| Compound | Symmetry | Method | Lifetime of electrons at 2 eV by G0W0 [fs] | Inelastic mean free path of electrons at 2 eV by G0W0 [nm] | Inelastic mean free path of electrons at 5 eV by G0W0 [nm] | Lifetime of holes at 2 eV by G0W0 [fs] | Inelastic mean free path of holes at 2 eV by G0W0 [nm] |
|---|---|---|---|---|---|---|---|
| Ti<sub>2</sub>NbPd | P4/mmm, no. 123 | G0W0 from r2SCAN | 3.8 | 1.0 | 0.5 | 3.1 | 1.0 |